First-principles data

Crystal; Case; Method; Remark; Reaction energy (to the adsorbed products, before desorption) [eV]; Desorption energy of the gaseous product [eV]
Mo(110) with 5.4×10¹⁴ Cl/cm² on its terrace; etch step *MoOCl3 + *Cl → MoOCl4(g) (the Mo is an adatom, and takes Cl from the terrace), 1.12 nm² supercell; rev-vdW-DF2//r2SCAN+rVV10; "not checked against measurements; its electronic state is in doubt"; 0.83; 4.79